Simulation summary

GdCrF<sub>6</sub> [R-3, no. 148] by r2SCAN+U => effective mass of electrons 10.00 m0